First-principles data

When Au2SiS4 [P2/m] is calculated with r²SCAN+rVV10, the density is 5.32 g/cc, the energy above the lowest-energy combination of other phases is 85 meV atom⁻¹ and the cohesive energy is 3.82 eV/atom. When rhombohedral C5 Eu1 Ta2 W2 [R-3m] is calculated with DFT-r2SCAN, the site magnetic moment (max.) is 6.41 Bohr magnetons, the magnetization is 0.65 T, the absolute spin polarisation at the Fermi level is 17 % and the energy by which FM order is favored over the best competing order is 9 meV per magnetic atom. When BaZn2Sb2 [Pnma] is calculated with r²SCAN+D3, the total magnetic moment per atom is 0.00 μB per atom. We ran DFT-r2SCAN on trigonal Ba1 Cu2 Ge2 Y1 [P-3m1] and found that its total magnetic moment per atom is 0.00 μB per atom.